Computed values

crystal, space group, method, result
chalcopyrite InGaP2, -, SCAN+rVV10, atomic volume 22.5 Å³ per atom
tetragonal NbMo3, "P4/mmm, tetragonal", LDA, mean density of states in a window of roughly ±0.2 eV centred on E_F 0.501 states/eV per atom; average Fermi velocity 7.338 10⁵ m/s; arithmetic mean of the Voigt and Reuss shear moduli 115.2 GPa; isotropic Young's modulus in the Voigt–Reuss–Hill (VRH) scheme 301.9 GPa; elastic modulus C11 411.4 GPa; elastic modulus C12 227.9 GPa
rhombohedral WTiC2, "R-3m, rhombohedral", HISS+SOC, atomic volume 9.9 Å³ per atom
triclinic AgBi3Se6, "P-1, triclinic", HSE06, atomic volume 28.0 Å³ per atom